Calculated properties

| Crystal | System | Method | Remark | Isotropic value of the ⁶⁷Zn hyperfine A tensor [MHz] | Smallest-magnitude principal value of the ⁶⁷Zn hyperfine tensor [MHz] | ⁶⁷Zn hyperfine principal value (intermediate in magnitude) [MHz] | Largest-magnitude principal value of the ⁶⁷Zn hyperfine tensor [MHz] |
|---|---|---|---|---|---|---|---|
| a-InGaZnO4 at a low density of 4.75 g/cm³ | Zn atom (neighbours O at 1.87, 1.95 and 1.97 Å; nearest metal In at 2.98 Å; 2.03 Å from the defect) at an O vacancy (charge +1; the missing O was bonded to 1 In, 1 Ga and 1 Zn; nearest metals In at 1.8 Å, Zn at 2.0 Å, Ga at 2.8 Å, In at 3.6 Å and Zn at 4.0 Å) | r²SCAN | not checked against measurements; a learned potential made the glass; the isotropic part lacks core polarization; this form is never the stable one in HSE06 | 31.2 | 23.7 | 26.4 | 43.6 |
| amorphous In-Ga-Zn oxide (In:Ga:Zn = 5:1:6) | Zn atom (neighbours O at 1.96, 1.99, 2.08 and 2.17 Å; H at 1.68 Å; nearest metal In at 2.96 Å; 1.68 Å from the defect) at interstitial H (charge 0; as H on metal; nearest metals Zn at 1.7 Å, Zn at 2.0 Å, Zn at 2.5 Å, In at 2.6 Å and Zn at 3.0 Å) | r²SCAN | a learned potential made the glass; the structure isn't a minimum in HSE06; the isotropic part lacks core polarization; this form is never the stable one in HSE06 | -39.1 | -20.4 | -44.8 | -52.1 |